First-principles data

crystal & space group & system & functional & remark & result & experiment \\
\hline
hafnium germanate (HfGeO$_4$) & Cmmm & - & DFT-LDA & doubtful: it includes the strain energy of another functional's geometry & heat of formation -2.84 eV per atom & - \\
Mn$_2$FeNi intermetallic & P4/mmm & -2.25% (100) biaxial strain & DFT (PBEsol) & - & magnetic moment 1.80 Bohr magnetons per atom & - \\
PrYAl4 & F-43m & -1% biaxial strain in the (001) plane & MACE-MPA-0 (machine-learned potential) & - & V/N 20.9 A^3/atom & - \\
ordered RuGe$_{0.5}$Si$_{0.5}$ & P2$_1$ & [010] axis strained uniaxially by +1.5% & DFT (PBE) & - & maximum distance from Ru to its first-shell neighbors 2.991 angstrom; mean strain normal to the load axis -0.531 % & - \\
Ga$_4$N$_3$As & Amm2 & external pressure of 1.5 GPa & DFT (r2SCAN) & - & electronic DOS in a window of about ±0.2 eV centered on the Fermi energy 0.061 states/eV per atom & - \\
AlSb & F-43m & - & TPSS & - & heat of formation -0.13 eV per atom & formation enthalpy = -50.2 kJ/mol (zincblende, 300 K) \\
face-centered cubic palladium & - & - & SCAN & - & electronic DOS in a window of about ±0.2 eV centered on the Fermi energy 1.982 states/eV per atom; Fermi-surface average of v$_F$ 3.033 10⁵ m/s & - \\
tantalum carbide Ta$_3$C$_2$ & P6$_3$/mmc & - & DFT (PBEsol) & - & a 3.119 angstrom; cell parameter along the c axis 15.50 angstrom; density 14.41 g/cc; nearest-neighbor distance averaged over all atoms 2.161 angstrom & - \\
tungsten vanadium antimonide WVSb$_2$ & P-6m2 & - & DFT (PBE) & - & density 10.17 g/cc; nearest-neighbor distance averaged over all atoms 2.717 angstrom; a 3.515 angstrom; cell parameter along the c axis 7.299 angstrom; average V-site bond length (6 nearest neighbors) 2.705 angstrom & - \\
SnSi3Ge4 & Amm2 & +2.4% shear strain between [100] and [001] & DFT-LDA & - & calculated bandgap energy 0.00 eV & - \\
ordered Cd$_{0.6}$Zn$_{0.4}$Se & R3m & +0.5% (11-20) biaxial strain & DFT (r2SCAN) & - & lattice strain Δd/d$_0$ of the (11-20) planes -0.480 % & - \\
SnSi5 & Amm2 & - & GFN1-xTB (tight binding) & - & bulk modulus B 79 GPa & - \\
K2SeBr6 & Fm-3m & - & HSE06@PBE & - & calculated bandgap energy 2.28 eV & - \\
lead cadmium selenide Pb$_2$CdSe$_3$ & P-3m1 & - & DFT (PBE) & - & lowest Γ-point phonon frequency excluding acoustic modes (imaginary reported as negative) 41.85 cm^-1 & - \\
hafnium tin oxide HfSnO$_4$ & I4$_1$/a & - & optB86b-vdW & doubtful & directionally averaged hole effective mass (harmonic mean) 2.185 m_0 & - \\
tungsten sulfide selenide (WSeS) & - & atomically thin sheet & HSEsol & - & calculated bandgap energy 2.38 eV & - \\